trigonal C3 Ta1 V2 W3 (space group P3m1, No. 156), on the lattice of TaNb2W3C3
functional: rSCAN
density of states within about 0.2 eV of the Fermi level: 0.432 states/eV per atom